r2SCAN predicts that ScRhCuSi2 [I-4m2] has a ΔHf of -0.76 eV/atom.
r2SCAN predicts that La6Co2In [C2/m] has an electronic density of states at the Fermi level N(EF) of 0.67 per eV per atom.
r2SCAN predicts that Ca3La2N4 [C2/m] has a Vzz(La) of -35.0 ×10²¹ V/m², a quadrupole asymmetry parameter for lanthanum of 0.29, a size of the La NMR quadrupolar coupling CQ of 174 MHz and a highest La NQR frequency of 37.1 MHz.
r2SCAN predicts that Sc2PdB6 [Pbam] has a volume per atom of 9.8 Å³ per atom.
r2SCAN predicts that Pd2GeSi [Pmc21] has an average net Bader charge per Pd atom of -0.48 e, an average net Bader charge per Ge atom of 0.39 e and an average net Bader charge per Si atom of 0.57 e.
HSE06 predicts that Sr2InIrO6 [P21/c] has a theoretical VBM–CBM gap of 1.46 eV.
r2SCAN predicts that Y3ScAu2 [Pmc2_1] has a hyperbolic bandwidth of 0.00 eV and an average interband ε₂ between 800 and 2500 nm of 26.
r2SCAN gives Sb-121 Mossbauer data on BaCu2Sb2 [P4/nmm] an average Mössbauer isomer shift (IS) referenced to InSb of 0.16 mm/s.
r2SCAN gives Y5As4S [I4/m] a bulk modulus B of 85 GPa.
r²SCAN+rVV10 gives LaIn2Bi [P4/mmm] an imaginary part of the interband dielectric function at 3 eV of 12 and an imaginary part of the interband dielectric function at 5 eV of 6.6.
r2SCAN gives double perovskite NaPr2IrO6 an effective mass of holes at an angle of 15° to [10−1] of 5.7 m_e and an effective mass of holes at an angle of 19° to [101] of 14 m_e.
r2SCAN gives HfTi2Nb [P4/mmm] a real dielectric function ε1(633 nm) of -2.9 and an imaginary part of the dielectric function at 633 nm of 15.